DFT results

compound & space group & method & volume per atom [Å³ per atom] \\
\hline
In2NP & P3m1, No. 156 & DFT (LDA) & 19.8 \\